RPBE//rev-vdW-DF2 gives the reaction Mo(C6H6)(CO)3(g) → Mo(s) + C6H6(g) + 3 CO(g) (remark: this method missed its lab check, putting depositions too far uphill) an electronic energy change of the reaction, ΔE of 1.88 eV, a Gibbs free energy of reaction at 200 °C and 1 bar partial pressure of each gas of -0.38 eV, a Gibbs free energy of reaction at 300 °C and 1 bar partial pressure of each gas of -0.81 eV and a Gibbs free energy of reaction at 400 °C and 1 bar partial pressure of each gas of -1.23 eV.
rev-vdW-DF2 gives the reaction Ru(dmbd)(CO)3(g) + 6 HCOOH(g) → Ru(s) + 15 CO(g) + 11 H2(g) (dmbd: 2,3-dimethylbutadiene) (remark: this method missed its lab check, putting depositions too far uphill) an electronic energy change of the reaction, ΔE of 18.27 eV, a Gibbs free energy of reaction at 200 °C and 1 bar partial pressure of each gas of 2.79 eV, a Gibbs free energy of reaction at 300 °C and 1 bar partial pressure of each gas of 0.19 eV and a Gibbs free energy of reaction at 400 °C and 1 bar partial pressure of each gas of -2.43 eV.